- omega-phase titanium (11-20), 6.8 Å film: PBE electron work function 3.75 eV [measured: Ti (P63/mmc): work function = 4.3 eV]